First-principles data

crystal & symmetry & case & theory & result \\
\hline
strontium ruthenium niobium oxide (Sr$_2$RuNbO$_6$) & C2/m, no. 12 & under uniaxial strain of +2% in the [010] direction & GGA-PBEsol & volume 12 Å³/atom \\
GaBAs$_2$ & R3m, no. 160 & biaxial ε$_∥$ = +3%, (0001) plane & GGA-PBEsol & strain along the (0001) plane normal -1.133 % \\